Computed values

[r²SCAN] AlAuSc [P-62c, no. 190]: net magnetic moment = 0.0 μB/atom
[r²SCAN] Ga2V5C3 [R-3m, no. 166]: net magnetic moment = 0.0 μB/atom
[r²SCAN] AlGaCu2Se4 [P222_1, no. 17]: net magnetic moment = 0.0 μB/atom
[r²SCAN+rVV10] Bi3Pd2Se [P-3m1, no. 164]: net magnetic moment = 0.0 μB/atom